We ran DFT-r2SCAN on MgWFe4 (space group F-43m) and found that its electrons per atom (filled shells, W 5d) is 5.2, its band centre from the Fermi level (filled shells, W 5d) is -2.77 eV, its electrons per atom (filled shells, Fe 3d) is 6.8 and its band centre from the Fermi level (filled shells, Fe 3d) is -2.61 eV.
We ran DFT-r2SCAN on Ca₄GaSi₃ (space group Pmm2) (remark: metallic, and in good metals electrons carry most of the heat) and found that its bulk over shear modulus is 1.29, its longitudinal sound speed is 6.33 km/s, its transverse sound speed is 3.91 km/s, its mean sound speed is 4.32 km/s, its Debye temperature is 443 K and its minimum lattice thermal conductivity is 0.94 W/(m K).